When the reaction O-H* + MoOF4 → O-MoOF3* + HF on β-Si3N4(0001) with 6.0 × 10¹⁴ cm⁻² OH and 6.0 × 10¹⁴ cm⁻² NH (supercell area of 1.50 nm²) is calculated with r2SCAN+rVV10 (remark: this method missed its lab check on barriers; from a constrained structure, not a true saddle; includes a surface proton's move; the slab has a lower form), the activation barrier from the adsorbed state is 1.16 eV. When the reaction PH2C(CH3)3(g) → PHC(CH3)3* + H* (dissociative adsorption) at two neighbouring rebonded atoms at a step's foot (bare Si and bare Si) on 2×1-reconstructed Si(001) with rebonded SB steps, otherwise H-terminated (surface supercell of 4.73 nm²) is calculated with HSE06-D3(BJ)//r2SCAN+rVV10 (remark: r2SCAN+rVV10 missed its lab check on barriers), the activation energy from the adsorbed state is 0.23 eV, the TS energy vs. separated reactants is -1.63 eV and the reverse activation energy is 1.34 eV.